DFT results

[GGA-PBEsol] Al in Fm-3m, V solute substituting for Al at the 60° dislocation with Burgers vector 1/2⟨110⟩, b = 1/2⟨110⟩, line direction ⟨110⟩, slip plane (111), defect spacing of 8.5 Å along the line: V nearest-neighbour distance in bulk = 2.76 Å, Löwdin atomic charge on V (bulk) = 0.46 e